| Crystal | Space group | System | Functional | Remark | Result |
|---|---|---|---|---|---|
| Rb7Au5O2 | #71 | N-for-O substitution, 1 in 4 | HSE06 | doubtful: the cells may differ in a second way, such as a distortion that only some of them made, so their differences needn't come from the stated change | calculated width of the largest electronic gap close to EF 0.908 eV; calculated HOMO-LUMO energy gap ΔEHL 0.908 eV |
| MnFeGa12 | Amm2 | - | PBEsol | - | density of states within about 0.4 eV of the Fermi energy 0.375 states/eV per atom |
| ZrCoSi | #62 | (010) face, 3.8 Å film | PBEsol+DMFT | - | largest paramagnetic-state d-shell local moment at long times 0.146 Bohr magnetons; maximum short-time (τ = 0) d-shell moment 1.416 Bohr magnetons; quasiparticle mass renormalization 1.161 |
| GdTlSe2 | #166 | (11-20) face, 4.1 Å film | PBEsol | - | IP 5.18 eV |
| Nb2S | #12 | - | PET-OMat-S (machine-learned potential) | - | ΔEf -0.66 eV atom⁻¹ |
| Y5GaAl4 | #123 | (101) face, 10.5 Å film | HSE06 | doubtful: it includes the strain energy of another functional's geometry | E_surf 1.37 J/m^2 |
| Co2PtAl4 | #12 | - | HSE06 | - | volume per atom 13.3 Å3/atom |
| MgCd2SSe2 | Imm2 | Sb substituting for Se, 1 in 10 | PBEsol | doubtful | calculated width of the largest electronic gap close to EF 0.517 eV |
| ScHf4Rh5 | P4/mmm | (101) surface, 9.5 Å film | PBEsol | - | work function Φ 3.90 eV |
| RuRh3 | - | (100) film, about 8 Å thick, with Os for the outermost Ru | HSE06 | - | calculated band-gap energy 0.00 eV |
| Cd2Zn4S5Se | #8 | neutral Li in an interstitial position, 36-atom cell | r²SCAN | - | calculated width of the largest electronic gap close to EF 1.595 eV; calculated HOMO-LUMO energy gap ΔEHL 0.000 eV |
| Ti2NbGe6 | #21 | (001) face, 13.5 Å film | r2SCAN+D3(BJ) | - | E_surf 2.05 J/m^2 |